Calculated properties

r2SCAN predicts that MgSnP2 (I-42d) (+1.2% uniaxial strain along [110]) has an energy difference ΔE with respect to the unstrained lattice of 0.833 meV per atom and an axial stress under uniaxial loading (tensile positive) of 0.885 GPa.
HSEsol predicts that Pt$_{8}$NiPd (P4/m, tetragonal) (ε$_{biax}$ = +1.6% in the (001) plane) (remark: doubtful) has an energy difference ΔE with respect to the unstrained lattice of 6.532 meV per atom and an average in-plane stress (tensile positive) of 3.859 GPa.
MS-PBEl gives AlPS3Se (P1) (+0.8% biaxial strain in the (001) plane) an energy difference ΔE with respect to the unstrained lattice of 0.165 meV per atom and an average in-plane stress (tensile positive) of 0.181 GPa.
rVV10 gives TeSe$_{3}$O$_{8}$ (Ama2, orthorhombic) (under uniaxial strain of -2% in the [010] direction) an energy difference ΔE with respect to the unstrained lattice of 0.534 meV per atom and an axial stress under uniaxial loading (tensile positive) of -0.564 GPa.
PET-OMAD-S (machine-learned potential) gives LaBi$_{2}$O$_{4}$Br (P4/mmm, tetragonal) (under uniaxial strain of -0.8% in the [100] direction) an energy difference ΔE with respect to the unstrained lattice of 0.721 meV per atom and an axial stress under uniaxial loading (tensile positive) of -1.583 GPa.
PBEsol predicts that Ag$_{2}$ScBO$_{4}$ (I$\bar{4}$, tetragonal) (shear strain of +3.6% between the [100] and [001] directions) has an energy difference ΔE with respect to the unstrained lattice of 0.406 meV per atom and a shear stress of 0.448 GPa.
r2SCAN+SOC predicts that FrKF$_{2}$ (R$\bar{3}$m, rhombohedral) (ε$_{biax}$ = -3.6% in the (0001) plane) has an energy difference ΔE with respect to the unstrained lattice of 9.263 meV per atom and an average in-plane stress (tensile positive) of -1.823 GPa.
LDA predicts that Ca$_{3}$AlO (Pm$\bar{3}$m, cubic) (under uniaxial strain of +1% in the [110] direction) (remark: doubtful: the k-mesh, or the interpolation on it, may be too coarse) has an energy difference ΔE with respect to the unstrained lattice of 0.606 meV per atom and an axial stress under uniaxial loading (tensile positive) of 0.869 GPa.
PBEsol gives Ca2In3GaTe8 (Pm) (+1.2% biaxial strain in the (010) plane) an energy difference ΔE with respect to the unstrained lattice of 1.881 meV per atom and an average in-plane stress (tensile positive) of 0.760 GPa.
PBEsol predicts that KInC2O6 (R-3) (+0.8% biaxial strain in the (0001) plane) has an energy difference ΔE with respect to the unstrained lattice of 0.586 meV per atom and an average in-plane stress (tensile positive) of 0.895 GPa.
PBEsol predicts that Ba$_{2}$PbF$_{6}$ (Immm, orthorhombic) (ε$_{biax}$ = +1.6% in the (010) plane) has an energy difference ΔE with respect to the unstrained lattice of 2.986 meV per atom and an average in-plane stress (tensile positive) of 1.605 GPa.
SG4 predicts that rocksalt SrO (under uniaxial strain of +1% in the [110] direction) has an energy difference ΔE with respect to the unstrained lattice of 0.661 meV per atom and an axial stress under uniaxial loading (tensile positive) of 1.371 GPa.